DFT-r2SCAN predicts that TiZrMoSi6 (P2) has a mean density of states in a window of roughly ±0.2 eV centred on E_F of 0.251 states/eV per atom.
r2SCAN+rVV10 gives CoCu₈ (I4/mmm) a mean density of states in a window of roughly ±0.2 eV centred on E_F of 0.325 states/eV per atom, a spin polarization near the Fermi level of -9.95 % and a largest local magnetic moment (spin contribution) of 1.837 μB.